Calculated properties

Formula, Symmetry, Case, Method, Remark, Result
splitting of surface-bound SiHCl3 into adsorbed SiHCl2 and one chlorine adatom on the silicon-terminated (112) face of tetragonal MoSi2 precovered with 19.4 molybdenum atoms per square nanometer, -, surface cell area 1.24 nm², harmonic transition-state theory on r²SCAN+rVV10//rev-vdW-DF2, the same calculation in rev-vdW-DF2 missed its lab check on clean surfaces' barriers; the surface itself rearranges; the layer rearranges into a lower form than its reference; a pose with a barely broken bond is lower; an adsorbed state may be short-lived; no saddle was found on the path; further bonds break past the saddle, "log10 of the backward rate constant in s⁻¹ (300 °C, per site at unit coverages) -20.9"
gallium(III) nitride (GaN), -, "substitutional Sc impurity at the Ga site neighboring the F interstitial (Sc_{Ga}–F_{i}), net spin moment: 1 μB for charge 0, 0 μB for charge -1", HISS, "one charge is never the lowest (negative U); one vibration describes it poorly; from an extrapolated curve; such barriers missed their lab check, and real ones can be far lower", Marcus capture barrier (electron capture at charge 0) 0.31 eV; classical capture barrier from the configuration-coordinate curves (hole capture at charge -1) 0.04 eV; Marcus capture barrier (hole capture at charge -1) 0.09 eV
Cu diffusion along the Σ3 (112)[1-10] symmetric tilt grain boundary in fcc Ir, -, -, DFT-r2SCAN, this method missed its lab check, activation energy including any defect formation (along [1-10]) 3.19 eV; activation energy including any defect formation (along [11-1]) 3.22 eV
α-quartz GeO2, P3121, "vacancy of Ge next to interstitial H, charge 0, spin 1/2, about C1 symmetry, nucleus: O with 1 O at 1.45 Å and 1 Ge at 1.81 Å, part of the defect, 2.93 Å from the atom with the most spin", r²SCAN on HSE06 geometries, -, quadrupole coupling eQVzz/h of ¹⁷O -18.1 MHz; net spin on the atom (in its Voronoi cell) 0.000 electrons
elementary step Mo(acac)3* → Mo(acac)2* + acac* on Mo(110) with 3.4 C2H5 nm⁻² preadsorbed, -, "1.75 nm² cell, acac: acetylacetonate", harmonic transition-state theory on optB88-vdW//rev-vdW-DF2, "the same calculation in rev-vdW-DF2 missed its lab check on clean surfaces' barriers; may be too fast, as any rise to the separated fragments isn't counted", "log10 of the forward rate constant in s⁻¹ (200 °C) 12.7; log10 of the forward rate constant in s⁻¹ (300 °C) 13.1; log10 of the forward rate constant in s⁻¹ (400 °C) 13.1; log10 of the reaction probability per collision from the gas (300 °C, if the layer doesn't block it) 0.0"
"initially bare α-quartz SiO2(0001), closed by siloxane bridges, then modified (added HF: 7.0 per nm²)", -, "recoil ejection of H2O from the surface, kick along the outward normal to the group H2O as a whole, which has no covalent bonds to the surface and whose O lies 0.60 Å below the highest atom, 1.44 nm² cell at 0 K, one trajectory after a recoil of 0.8502 eV", r²SCAN molecular dynamics, "may be off, as the trajectory didn't conserve energy well", gain in potential energy (at 17.8 fs) 0.13 eV; gain in potential energy (at 37.3 fs) 0.33 eV; gain in potential energy (at 59.8 fs) 0.49 eV; gain in potential energy (at 85.3 fs) 0.59 eV
bare β-Ga2O3(010), -, "etch step *GaF + HF(g) → *GaF-F + H (on 1 O), where F is shared with Ga (HF splitting its H-F bond; once the site has reacted with 1 HF), 1.37 nm² cell", r²SCAN+rVV10, "not checked against measurements; other bonds change too; the surface is metastable, as it has a lower form", "energy of the same dissociation (from the separated reactants to its lowest product found, which may be bonded otherwise than in the equation) -1.92 eV"
ordered In0.25Al0.75As, P-43m, "W interstitial (W_{i}), ordered alloy", DD-RSH-CAM, a lower state may be missing; this method missed its lab check, lowest stable charge 0.00 e
alpha-aluminum oxide, -, "substitutional Ge impurity at the Al site neighboring a substitutional Zn impurity at the Al site (Ge_{Al}–Zn_{Al}), charge +1, spin 1/2, about C1 symmetry, nucleus: Zn with 6 O at 1.92 to 2.18 Å, part of the defect, 2.08 Å from the atom with the most spin", DD-PBE0 on HSE06 geometries, the isotropic part lacks core polarization, isotropic ⁶⁷Zn hyperfine coupling a -82.4 MHz; axial ⁶⁷Zn hyperfine coupling b (A∥ = a + 2b) -19.2 MHz
TS3 for Si–N cleavage in Si(NH2)2(OH)-NHSiH3 (Si3N4 cluster model) by OH⁻ in water, -, "4 further explicit waters, etchant at 1 mol/L, associative path; at this point: H transfer", B3LYP-D4/C-PCM, -, Si-N distance (bond to the leaving group) 1.935 Å; magnitude of the imaginary frequency 923 cm-1
amorphous In-Zn mixed oxide with a molar In-to-Zn ratio of 2:1, -, "O atom (bonded to 3 In; 2.67 Å from the defect) at interstitial H (charge -1; as H on metal; nearest metals In at 1.8 Å, In at 1.9 Å, Zn at 2.9 Å, In at 3.0 Å and In at 3.2 Å)", LAK on r²SCAN geometries, such values missed their lab check; a learned potential made the glass; usually not the lowest form at this charge, quadrupole coupling C_Q of ¹⁷O 4.18 MHz
antipolar orthorhombic (Pbca) ZrO2 with N on 1.56% of the anion sites and F on 1.56% of the anion sites, -, "σ = 0, Zr32O62NF supercell", r²SCAN+rVV10, not checked against measurements, energy relative to the polar Pca21 phase -12.2 meV per formula unit
hafnium orthosilicate (HfSiO4), I41/amd, "Si antisite on the Hf site neighboring the O vacancy (Si_{Hf}–V_{O}), energetically preferred configuration in each charge state", DD-r²SCAN, not checked against measurements, "lowest principal value of the elastic dipole (positive if it expands the crystal) (charge +2, Fermi level at the valence band top) -32.4 eV; middle principal value of the elastic dipole (positive if it expands the crystal) (charge +2, Fermi level at the valence band top) -10.0 eV; highest principal value of the elastic dipole (positive if it expands the crystal) (charge +2, Fermi level at the valence band top) -0.6 eV"
"Si0.5Ge0.5(100)-(2×1), with one Cl on each dimer atom", -, "etch step Cl(g) → Cl (on its neighbour Si), with none of the surface's bonds parted (the first reaction of Cl• near the Ge-Si back bond of (*Si)2(*SiCl)GeCl), near the site: one Si atom starts bonded to Si at 2.35, Ge at 2.38, Ge at 2.40, Ge at 2.40 Å, 1.22 nm² cell", rev-vdW-DF2//r²SCAN+rVV10, r2SCAN+rVV10 missed its lab check on barriers; another bond may react more easily; its electronic state is in doubt; one random arrangement of the alloy; semilocal DFT tends to lower or remove radicals' barriers; the etchant has already bound at the start; the saddle covers only part of the step; the saddle may be that of another motion, reverse barrier 0.22 eV
tetragonal (P42/nmc) HfO2 with Ho on 12.5% of the cation sites and compensating vacancies on 3.12% of the O sites, -, "stress-free, one quasi-random Hf28Ho4O62 cell", DFT-HSE06, "not checked against measurements; the tetragonal cell is distorted, and is tetragonal only on average", shortest edge of the pseudocubic cell 5.116 Å; middle edge of the pseudocubic cell 5.120 Å; longest edge of the pseudocubic cell 5.137 Å
silicon carbide (SiC), F-43m, "compressed along the [110] axis, cell otherwise free to relax", DFT-r2SCAN, -, "lowest phonon frequency (over a small supercell's wavevectors without the translations, negative if imaginary, at 12% compressive strain) 6.75 THz"
amorphous In-Ga mixed oxide with a molar In-to-Ga ratio of 1:2, -, "Ga atom (with a share of the trapped electrons; neighbours O at 1.89, 1.95 and 2.01 Å; nearest metal In at 2.78 Å; 1.53 Å from the defect) at an O vacancy (charge 0; the missing O was bonded to 3 Ga; nearest metals Ga at 1.5 Å, In at 2.2 Å, Ga at 2.8 Å, Ga at 2.9 Å and Ga at 3.4 Å)", DFT-r2SCAN, not checked against measurements; a learned potential made the glass; with the core hole its sign may differ, initial-state Ga 1s binding-energy shift (relative to its element's mean in the defect-free film) -0.04 eV; initial-state Ga 1s binding-energy shift (relative to the same atom without the defect) -0.11 eV
ordered Hf0.5Zr0.5O2, Pc, "substitutional La impurity at the Hf site neighboring a substitutional Ta impurity at the Hf site (La_{Hf}–Ta_{Hf}), polar orthorhombic phase, Hf and Zr in alternate (001) planes, charge -1, spin 1/2, about C1 symmetry, nucleus: O with 1 Ta at 2.09 Å, 2 Zr at 2.13 to 2.26 Å and 1 Hf at 2.27 Å, 2.09 Å from the atom with the most spin", DFT-HSE06, -, principal ¹⁷O hyperfine value (smallest in size) -2.68 MHz; principal ¹⁷O hyperfine value (middle in size) 4.01 MHz; principal ¹⁷O hyperfine value (largest in size) 5.64 MHz; core-polarization part of the isotropic ¹⁷O hyperfine coupling 0.21 MHz
gallium antimonide (GaSb), F-43m, "recoiling Sb atom, PKA coordinated by 4 Ga, 144-atom supercell, 0 K, recoil direction [1 0.08 0.09], 55° from the direction to a bonded neighbor, impact parameter 1.6 Å with the Ga atom 4.8 Å ahead, single trajectory, PKA energy 13.1 eV", DFT-r2SCAN, not checked against measurements, potential energy over the perfect crystal's (at the trajectory's highest frame) 10.95 eV
amorphous InGaZnO_x (In/Ga/Zn molar ratio 1/4/1), -, "Ga atom (bonded to 4 O; 2.75 Å from the defect) at interstitial H (charge -1; as H on metal; nearest metals Zn at 1.6 Å, Ga at 1.8 Å, Ga at 2.4 Å, Ga at 2.8 Å and Ga at 2.9 Å)", HSE06 on r²SCAN geometries, such values missed their lab check; a learned potential made the glass; usually not the lowest form at this charge; includes a lasting rearrangement of the glass, quadrupole coupling C_Q of ⁷¹Ga 23.4 MHz
otherwise H-terminated Ge(110), -, "reaction GeCl2(g) → GeCl2* (addition to dangling bonds; the Ge atom bridges the two sites) at two bonded surface atoms (bare Ge and bare Ge), 1.36 nm² surface cell", transition-state theory on rev-vdW-DF2//r²SCAN+rVV10, r2SCAN+rVV10 missed its lab check on barriers; a barrierless path may exist; a lower path may exist, "log10 of the rate of crossing the barrier in s⁻¹ (from the gas at 1 Torr, per free site, 400 °C) 4.1; log10 of the rate of crossing the barrier in s⁻¹ (from the gas at 1 Torr, per free site, 500 °C) 3.8; log10 of the rate constant of crossing the barrier in s⁻¹ (from the adsorbed state, 300 °C) 10.1; log10 of the rate constant of crossing the barrier in s⁻¹ (from the adsorbed state, 400 °C) 10.4; log10 of the rate constant of crossing the barrier in s⁻¹ (from the adsorbed state, 500 °C) 10.7"
the reaction HCHO* → CH2* + O* on Si/Ti-terminated C54-TiSi2(131) (axes a < b < c), -, -, r²SCAN+rVV10//rev-vdW-DF2, the same calculation in rev-vdW-DF2 missed its lab check, activation barrier from the adsorbed reactant 0.85 eV; energy of the transition state relative to the gas-phase reactant -1.61 eV
Se_S point defect in unsupported puckered 2D SnS, -, -, DFT-HSE06, the defect holds the carrier little better than the perfect sheet does; an unsure charge correction; such values missed their lab check, transition level above valence band (0/-2) 2.46 eV; transition level below conduction band (0/-2) -0.23 eV; transition level relative to the vacuum level (0/-2) -2.75 eV; transition level above valence band (+2/0) -0.03 eV; transition level below conduction band (+2/0) 2.27 eV; transition level relative to the vacuum level (+2/0) -5.25 eV
zinc telluride (ZnTe), -, "Te vacancy (V_{Te}), net spin moment: 0 μB for charge +2, 1 μB for charge +1", HSE06 + one-dimensional multiphonon theory, "one charge is never the lowest (negative U); one vibration describes it poorly; from an extrapolated curve; near or past the s-wave limit, so it only shows fast capture; such values missed their lab check badly, and real capture can be far faster", direct multiphonon capture cross-section at 300 K (electron capture at charge +2) 3e-12 cm²; direct multiphonon capture cross-section at 150 K (electron capture at charge +2) 5.3e-12 cm²; direct multiphonon capture cross-section at 450 K (electron capture at charge +2) 1.9e-12 cm²; direct multiphonon capture coefficient at 300 K (electron capture at charge +2) 0.00010 cm³/s; activation energy of the capture cross-section near 300 K (electron capture at charge +2) -0.03 eV